Computed values

When Hf4RhAu (#123) is calculated with hybrid DFT (HSE06), the density of states within about 0.2 eV of the Fermi level is 0.412 states/eV per atom.
When 1T-hafnium ditelluride (#164) is calculated with rev-vdW-DF2, the lowest optical phonon at the zone centre (negative if imaginary) is 87.66 cm⁻¹.